Calculated properties

r²SCAN predicts that K2PbSnBi2 (space group P3m1) (remark: without LO-TO splitting) has an ω_max(Γ) of 148 cm^-1.